CoAl5 (P-3m1) by HISS (remark: doubtful: the cells may be in different spin or electronic states, so their differences needn't come from the stated change) => spin polarization around the Fermi energy 6.51 %, highest spin magnetic moment among all atomic sites 1.764 μB
full-Heusler Co2FeSi, substitutional Rh impurity at the Si site, substitution level 1/8 by GGA-PBEsol => spin polarization around the Fermi energy -54.00 %, highest spin magnetic moment among all atomic sites 2.751 μB
MnFePt2Ni12 (P4/mmm), neutral missing Ni atom (next to 2 Fe, 8 Ni and 2 Pt), 32-atom simulation cell by GGA-PBEsol (remark: doubtful: the average over energy may be far from the value at the Fermi level itself, and can even change the other way) => spin polarization around the Fermi energy -37.28 %
RuCo2Ni2Al5 (110) surface (P4mm), film thickness 6.2 Å by GGA-PBEsol (remark: doubtful: the cells may be in different spin or electronic states, so their differences needn't come from the stated change) => spin polarization around the Fermi energy -2.03 %